Within HSEsol, hexagonal PdIn (P6/mmm, No. 191) (remark: without LO-TO splitting) is found to have a top optical phonon of 237 cm-1.
Au2Al2S2TeSe (P1) was studied in LAK, where its theoretical band gap equals 2.26 eV.